At the r2SCAN+rVV10 level, ordered K₀.₅Li₀.₅YTe₂ (space group No. 63) shows a mean Bader basin volume (K) of 21.9 Å³, a mean Bader basin volume (Li) of 3.6 Å³, a mean Bader basin volume (Y) of 16.7 Å³ and a mean Bader basin volume (Te) of 48.9 Å³.
At the r2SCAN meta-GGA level, La₂IrSn₂ (space group No. 12) shows a mean interband ε2 from 800 to 2500 nm of 29.
At the r2SCAN meta-GGA level, SrCuMnS₃ (space group No. 11) shows a volume of 19.8 Å³/atom.
According to r2SCAN meta-GGA, NbCoRh (space group No. 63) has a states at the Fermi level per eV per atom of its element (Nb 4d) of 0.64, a states at the Fermi level per eV per atom of its element (Co 3d) of 0.87 and a states at the Fermi level per eV per atom of its element (Rh 4d) of 0.57.
According to r2SCAN+rVV10, C2H6CdCl2N10 (space group P21/c) has a mean Bader charge (Cd) of 1.25 e, a mean Bader charge (C) of 1.66 e, a mean Bader charge (N) of -0.63 e, a mean Bader charge (H) of 0.51 e and a mean Bader charge (Cl) of -0.68 e.
According to r2SCAN meta-GGA, CaLa5Ag6 (space group Cmmm) has a nearest neighbours (Ca–Ag) of 3.26 Å and a nearest neighbours (La–Ag) of 3.26 Å.
At the r2SCAN meta-GGA level, MnRh₃Zn₄ (space group No. 123) shows a width of hyperbolic range of 0.00 eV and a mean interband ε2 from 800 to 2500 nm of 29.
At the r2SCAN meta-GGA level, Ni₇Ge (space group No. 187) shows a mean Bader charge (Ni) of -0.02 e and a mean Bader charge (Ge) of 0.17 e.
According to r2SCAN meta-GGA, CuIn (space group No. 12) has an electrons per atom (filled shells, Cu 3d) of 9.7, a band centre from the Fermi level (filled shells, Cu 3d) of -3.59 eV, an electrons per atom (filled shells, In 5s) of 1.2, a band centre from the Fermi level (filled shells, In 5s) of -6.04 eV, an electrons per atom (filled shells, In 5p) of 2.3 and a band centre from the Fermi level (filled shells, In 5p) of -3.83 eV.
According to r2SCAN+rVV10 shifted to the HSE06 gap, ZnC2H6 (space group P21/c) has an onset of direct absorption at 1 per μm of 5.67 eV, a theoretical onset above band gap of 0.20 eV, an onset of direct absorption at 10 per μm of 5.84 eV, a direct absorption at 589 nm of 0.00 per μm and an efficiency of an ideal solar cell 0.5 μm thick by direct absorption of 0.0 %.
According to r2SCAN meta-GGA, CrPd₅Cu₄ (space group No. 123) (remark: metallic, and in good metals electrons carry most of the heat) has a bulk over shear modulus of 3.53, a longitudinal sound speed of 4.73 km/s, a transverse sound speed of 2.14 km/s, a mean sound speed of 2.42 km/s, a Debye temperature of 302 K and a minimum lattice thermal conductivity of 0.88 W/(m K).
According to r2SCAN + SOC, TaNiGa (space group No. 216) has a valence spin splitting of 0.00 meV, a valence spin splitting coefficient α of 0.05 eV Å, a conduction spin splitting of 7 meV and a conduction spin splitting coefficient α of 0.33 eV Å.
At the r2SCAN meta-GGA level, NiPdPtSn (space group P4/nmm) shows a states at Fermi level with spin-orbit coupling of 0.51 per eV per atom.
According to r2SCAN meta-GGA, Mg₄Au₃Ge (space group No. 123) has a bulk modulus of 81 GPa.
According to r2SCAN meta-GGA, Hf₅ZnSn₃ (space group No. 193) has a resistivity times mean free path along worst axis of 36.0 ×10⁻¹⁶ Ω m².
At the r2SCAN meta-GGA level, Na₂IrF₆ (space group No. 136) shows a nearest neighbours (Ir–F) of 1.93 Å and a nearest neighbours (Na–F) of 2.23 Å.
According to r2SCAN meta-GGA, Al₃CrS₆ (space group No. 146) has an elastic constant (C11) of 173 GPa, an elastic constant (C12) of 47.8 GPa, an elastic constant (C13) of 35.0 GPa, an elastic constant (C33) of 138 GPa, an elastic constant (C44) of 40.2 GPa and an elastic constant (C14) of 0.4 GPa.
According to r2SCAN+rVV10 shifted to the HSE06 gap, FrTlS (space group Pnma) has a refractive index at 589 nm (along a) of 2.55, a refractive index at 589 nm (along b) of 2.60 and a refractive index at 589 nm (along c) of 2.55.
At the r2SCAN meta-GGA level, Ta4CuGe (space group I422) shows a field gradient Vzz (Ta) of -13.8 ×10²¹ V/m², a field gradient's asymmetry (Ta) of 0.39, a quadrupole coupling size (Ta) of 1061 MHz, a highest NQR line (Ta) of 224 MHz, a field gradient Vzz (Cu) of 3.54 ×10²¹ V/m² and a field gradient's asymmetry (Cu) of 0.00.
According to HSE06 hybrid DFT, SrMnZr₂N₄ (space group No. 63) has a theoretical least direct gap of 0.58 eV.
At the r2SCAN+rVV10 shifted to the HSE06 gap level, Na₂LiScBr₆ (space group No. 146) shows a refractive index at long wavelengths of 1.83, an electronic permittivity of 3.34, a refractive index at 589 nm of 1.88, a birefringence at long wavelengths of 0.004, a birefringence at 589 nm of 0.006 and a Abbe number of 24.
According to r2SCAN meta-GGA, Zr₄AgN₂ (space group No. 63) has an electrons per atom (filled shells, Zr 4d) of 2.8, a band centre from the Fermi level (filled shells, Zr 4d) of -2.30 eV, an electrons per atom (filled shells, Ag 4d) of 9.6, a band centre from the Fermi level (filled shells, Ag 4d) of -5.62 eV, an electrons per atom (filled shells, N 2p) of 4.1 and a band centre from the Fermi level (filled shells, N 2p) of -4.67 eV.
According to r2SCAN meta-GGA, ThSiS (space group No. 139) has a colour CIELAB (L*) of 68, a colour CIELAB (a*) of 0.00, a colour CIELAB (b*) of 0.00 and a colour CIELAB (C*) of 0.00.
At the r2SCAN+rVV10 level, C₁₇H₁₆HgO₂S₂ (space group No. 4) shows an electron mass (along b) of 2.4 m_e, an electron mass (at 6° from the normal to the bc plane) of 11 m_e and an electron mass (at 6° from c) of 48 m_e.